## AgMn(SeO4)2 (P-1)
DFT-r2SCAN results
Neel temperature: 7.5 K
mean field temperature: 21 K
Curie Weiss temperature: -17 K
magnon bandwidth: 3.0 meV
fastest magnon speed: 1.9 km/s
slowest magnon speed: 0.19 km/s